DFT results

r²SCAN predicts that Sm7VO4Se8 [Pbam] has a site moments without 4f moments (V) of 1.48 μB.

r2SCAN+U predicts that Dy₂Co(SO₄)₂(TeO₃)₂ [P-1] has a site moments without 4f moments (Co) of 2.61 μB.

r2SCAN+rVV10 predicts that K₃Tb₃PaS₈ (potassium terbium protactinium sulfide) [R-3m] has a site moments without 4f moments (Pa) of 0.90 μB.

r²SCAN gives TbCo9Si4 [I4/mcm] a site moments without 4f moments (Tb) of -0.06 μB and a site moments without 4f moments (Si) of -0.05 μB.